First-principles data

Compound; System; Functional; Remark; Ground-state QTAIM charge of As [e]; q_Bader(As) with the core hole (hole charge included) [e]
clean GaAs(110); "surface As atom (bonded to H and 3 Ga; 0.4 Å below the adsorbate-free surface's top heavy atom) beside the adsorbed product of the step H2S → SH* + H* (H2S dissociates at a bond to H), θ = 0.74 nm⁻²"; r2SCAN on r2SCAN+rVV10 geometries; the product may have lower forms; -0.28; -0.37